Computed values

## O vacancy near the o-HfO2(100)/a-Al2O3 interface, at a depth of 3.9 Å in amorphous Al2O3 from interface 2, 3-fold coordinated by Al
HISS results
remark: one site in one model; a nearby site is lower; a lower state of another sort isn't counted; includes a wider rearrangement of the stack; not converged with the cell's size; a lower structure may be missing; the same calculation in HSE06 missed its lab check
thermodynamic transition level (+2/0) with respect to the valence band maximum of orthorhombic HfO2: 4.82 eV

## O vacancy near the o-HfO2(100)/a-SiO2 interface, at a depth of 5.7 Å in amorphous SiO2 from interface 1, 2-fold coordinated by Si
HSE06 results
remark: one site in one model; a metastable level; includes a wider rearrangement of the stack; this method missed its lab check
thermodynamic transition level (+2/+1) with respect to the valence band maximum of orthorhombic HfO2: 3.07 eV
E_CBM(orthorhombic HfO2) − ε(+2/+1): 2.96 eV
ε(+2/+1) − E_VBM, a-SiO2: 3.54 eV
separation between the amorphous SiO2 conduction-band edge and the +2/+1 trap level, EC − Et: 3.93 eV
thermodynamic transition level (+1/0) with respect to the valence band maximum of orthorhombic HfO2: 1.83 eV
E_CBM(orthorhombic HfO2) − ε(+1/0): 4.20 eV